AuTa14S2 in R-3, 197Au nuclear gamma resonance (NGR) spectrum / r²SCAN / Au quadrupole splitting 0.89 mm/s / principal EFG component Vzz at the Au site 8.40 ×10²¹ V/m² / EFG asymmetry (Au) 0.00
IrGaCaO6 in P-31c, 193Ir nuclear gamma resonance (NGR) spectrum / r²SCAN / Ir quadrupole splitting 1.48 mm/s / principal EFG component Vzz at the Ir site 9.17 ×10²¹ V/m² / EFG asymmetry (Ir) 0.55
CmIrH6 in R-3m, 193Ir Mössbauer spectrum / r²SCAN / Ir quadrupole splitting -0.21 mm/s / principal EFG component Vzz at the Ir site -1.34 ×10²¹ V/m² / EFG asymmetry (Ir) 0.01
AuPd4Ti in Cmme, 197Au nuclear gamma resonance (NGR) spectrum / r²SCAN / Au quadrupole splitting -1.91 mm/s / principal EFG component Vzz at the Au site -17.2 ×10²¹ V/m² / EFG asymmetry (Au) 0.55
InAu in P6_3/mmc, 197Au nuclear gamma resonance (NGR) spectrum / r²SCAN / Au quadrupole splitting -2.20 mm/s / principal EFG component Vzz at the Au site -20.7 ×10²¹ V/m² / EFG asymmetry (Au) 0.00
La8Pd5Au in I-4, 197Au Mössbauer spectrum / r²SCAN / Au quadrupole splitting -2.31 mm/s / principal EFG component Vzz at the Au site -21.8 ×10²¹ V/m² / EFG asymmetry (Au) 0.00
SnAu in I4/mmm, 197Au nuclear gamma resonance (NGR) spectrum / r²SCAN / Au quadrupole splitting -0.56 mm/s / principal EFG component Vzz at the Au site -5.14 ×10²¹ V/m² / EFG asymmetry (Au) 0.42
AuSc2Si2 in P4/mbm, 197Au nuclear gamma resonance (NGR) spectrum / r²SCAN / Au quadrupole splitting -0.43 mm/s / principal EFG component Vzz at the Au site -4.08 ×10²¹ V/m² / EFG asymmetry (Au) 0.00
Ir2Y7S2 in Imm2, 193Ir nuclear gamma resonance (NGR) spectrum / r²SCAN / Ir quadrupole splitting -5.12 mm/s / principal EFG component Vzz at the Ir site -30.3 ×10²¹ V/m² / EFG asymmetry (Ir) 0.77
AuPdCaBa in R3m, 197Au nuclear gamma resonance (NGR) spectrum / r²SCAN / Au quadrupole splitting 0.66 mm/s / principal EFG component Vzz at the Au site 6.25 ×10²¹ V/m² / EFG asymmetry (Au) 0.00
SnAuTi6 in Pm-3, 197Au nuclear gamma resonance (NGR) spectrum / r²SCAN / Au quadrupole splitting 0.01 mm/s / principal EFG component Vzz at the Au site 0.119 ×10²¹ V/m² / EFG asymmetry (Au) 0.22
AuLi2Rb3F9 in P-3m1, 197Au nuclear gamma resonance (NGR) spectrum / r²SCAN / Au quadrupole splitting 3.50 mm/s / principal EFG component Vzz at the Au site 33.0 ×10²¹ V/m² / EFG asymmetry (Au) 0.01
AuRh2Ca8 in Cm, 197Au nuclear gamma resonance (NGR) spectrum / r²SCAN / Au quadrupole splitting 1.19 mm/s / principal EFG component Vzz at the Au site 10.5 ×10²¹ V/m² / EFG asymmetry (Au) 0.69
AuTi2ZrN in P4/mmm, 197Au nuclear gamma resonance (NGR) spectrum / r²SCAN / Au quadrupole splitting 0.34 mm/s / principal EFG component Vzz at the Au site 3.18 ×10²¹ V/m² / EFG asymmetry (Au) 0.00
Ca8NiAu2 in C2/m, 197Au Mössbauer spectrum / r²SCAN / Au quadrupole splitting -1.56 mm/s / principal EFG component Vzz at the Au site -14.2 ×10²¹ V/m² / EFG asymmetry (Au) 0.48
Ag4Au2In in C2/m, 197Au Mössbauer spectrum / r²SCAN / Au quadrupole splitting 2.06 mm/s / principal EFG component Vzz at the Au site 19.4 ×10²¹ V/m² / EFG asymmetry (Au) 0.11
VRuIr2 in P4/mmm, 193Ir Mössbauer spectrum / r²SCAN / Ir quadrupole splitting -0.56 mm/s / principal EFG component Vzz at the Ir site -3.43 ×10²¹ V/m² / EFG asymmetry (Ir) 0.61
InAuSrBa in Amm2, 197Au nuclear gamma resonance (NGR) spectrum / r²SCAN / Au quadrupole splitting 3.91 mm/s / principal EFG component Vzz at the Au site 33.6 ×10²¹ V/m² / EFG asymmetry (Au) 0.78
SrTbAuTe3 in Cmcm, 197Au Mössbauer spectrum / r2SCAN+rVV10 / Au quadrupole splitting 0.71 mm/s / principal EFG component Vzz at the Au site 6.22 ×10²¹ V/m² / EFG asymmetry (Au) 0.66
AuTlCl5 in P-1, 197Au nuclear gamma resonance (NGR) spectrum / r2SCAN+rVV10 / Au quadrupole splitting 0.55 mm/s / principal EFG component Vzz at the Au site 5.13 ×10²¹ V/m² / EFG asymmetry (Au) 0.30
Zr2AuGa2 in C2/m, 197Au Mössbauer spectrum / r²SCAN / Au quadrupole splitting 1.77 mm/s / principal EFG component Vzz at the Au site 16.3 ×10²¹ V/m² / EFG asymmetry (Au) 0.36
AuPtZr2 in P2_1/m, 197Au nuclear gamma resonance (NGR) spectrum / r²SCAN / Au quadrupole splitting 3.00 mm/s / principal EFG component Vzz at the Au site 27.7 ×10²¹ V/m² / EFG asymmetry (Au) 0.36
La2FeIr2 in Immm, 193Ir Mössbauer spectrum / r²SCAN / Ir quadrupole splitting 4.92 mm/s / principal EFG component Vzz at the Ir site 28.8 ×10²¹ V/m² / EFG asymmetry (Ir) 0.82
Zn5Ir in Cmmm, 193Ir nuclear gamma resonance (NGR) spectrum / r²SCAN / Ir quadrupole splitting -0.75 mm/s / principal EFG component Vzz at the Ir site -4.46 ×10²¹ V/m² / EFG asymmetry (Ir) 0.76
In2AuIr2La5 in P4/mbm, 197Au nuclear gamma resonance (NGR) spectrum / r²SCAN / Au quadrupole splitting 0.03 mm/s
TiNiRuIr in Pmmm, 193Ir Mössbauer spectrum / r²SCAN / Ir quadrupole splitting 1.46 mm/s / principal EFG component Vzz at the Ir site 8.49 ×10²¹ V/m² / EFG asymmetry (Ir) 0.87
IrAuTe2 in R-3m, 193Ir nuclear gamma resonance (NGR) spectrum / r2SCAN+rVV10 / Ir quadrupole splitting 2.52 mm/s / principal EFG component Vzz at the Ir site 16.3 ×10²¹ V/m² / EFG asymmetry (Ir) 0.00
Ir2ScO6 in P-31m, 193Ir nuclear gamma resonance (NGR) spectrum / r²SCAN / Ir quadrupole splitting 1.17 mm/s / principal EFG component Vzz at the Ir site 7.59 ×10²¹ V/m² / EFG asymmetry (Ir) 0.00
AuBiF8 in P2_1/m, 197Au nuclear gamma resonance (NGR) spectrum / r2SCAN+rVV10 / Au quadrupole splitting 0.48 mm/s / principal EFG component Vzz at the Au site 4.19 ×10²¹ V/m² / EFG asymmetry (Au) 0.66
Ir2Sc3Si4 in C2/m, 193Ir nuclear gamma resonance (NGR) spectrum / r²SCAN / Ir quadrupole splitting 2.81 mm/s / principal EFG component Vzz at the Ir site 16.0 ×10²¹ V/m² / EFG asymmetry (Ir) 0.95
Ga2AuPdSr in P4/nmm, 197Au nuclear gamma resonance (NGR) spectrum / r²SCAN / Au quadrupole splitting -0.28 mm/s / principal EFG component Vzz at the Au site -2.60 ×10²¹ V/m² / EFG asymmetry (Au) 0.00
Al4Ir4Sr3 in I-43m, 193Ir nuclear gamma resonance (NGR) spectrum / r²SCAN / Ir quadrupole splitting -2.44 mm/s / principal EFG component Vzz at the Ir site -15.8 ×10²¹ V/m² / EFG asymmetry (Ir) 0.00